* β-Si3N4 [P63/m, no. 176], arsenic dopant on a nitrogen site (AsN), 6h N site, charge +2, As relaxed off the site, like an interstitial beside a vacancy, no free-carrier scattering, 1e20 defects/cm³, 300 K, relaxation-time approximation: HSE06 (partly with r2SCAN force constants) + T-matrix and Boltzmann transport (remark: the same calculation in r2SCAN missed its lab check on dopants that give free carriers; the defect's scattering is probably a little low; this method makes the pure crystal's conductivity far too high) upper cutoff frequency for 50% of the cumulative phonon thermal conductivity 2.6 THz, MFP below which phonons contribute 50% of the lattice thermal conductivity 250 nm
* Ruddlesden-Popper Sr3Ti2O7 with 2 Ca for Sr in 2 formula units, lowest arrangement found, stress-free, space group Cc, the ideal Ruddlesden-Popper cell's axes a ≤ b: GGA-PBEsol (remark: not checked against measurements) length of lattice vector a 3.881 angstrom, cell length b 3.881 angstrom, cell length c 19.803 angstrom, volume per formula unit 149.14 Å^3, mean angle subtended at a shared anion by adjacent octahedral cations 168.4 deg, maximum lattice angle deviation from 90° 0.4 deg
* all-amorphous HfO2-on-In3GaZn2O8 stack, O atom (bonded to 3 Hf at 1.99 to 2.61 Å and 1 Ag at 2.35 Å; bonded to the added Ag; 1.2 Å into the amorphous HfO2 from the interface) at interstitial Ag (charge +1; 0.5 Å into the amorphous In3GaZn2O8 from the interface) in a stack: r2SCAN ΔSCF on HSE06 geometries (remark: atoms' shifts narrowly missed their lab check; one small model of the interface; includes a wider rearrangement of the stack; atoms move off their sites; includes this model's interface dipole) O 1s BE shift (reference: mean peak position inside the amorphous In3GaZn2O8, defect absent) 0.01 eV
* metal-ferroelectric-metal stack of (001)-oriented P4mm PbTiO3 and Cr(001) electrodes at zero bias, 17 cation planes thick, ending in PbO, bcc Cr strained to fit the film, abrupt single-domain model, at the interface that the polarization points away from: r2SCAN+rVV10 (remark: not checked against measurements) d_int (last cation plane of the film to first plane of the electrode) 2.50 angstrom, Δz_buckling (first electrode layer) 0.39 angstrom, net Bader charge on the half of the electrode adjacent to the interface 3.38 e/nm², ⟨q_Bader⟩ of the film's outermost O atoms -1.16 e, greatest out-of-plane protrusion of the film's O atoms past its interfacial cation layer 0.60 angstrom